Computed values

Calculations on Co3PtSi8 (space group Cmmm) with SevenNet-l3i5 (machine-learned potential) yield a formation energy of -0.49 eV/atom. With r²SCAN, we obtain for Ag2InSn (space group P-6m2) (remark: doubtful: it includes the strain energy of another functional's geometry) a formation energy of 0.11 eV/atom.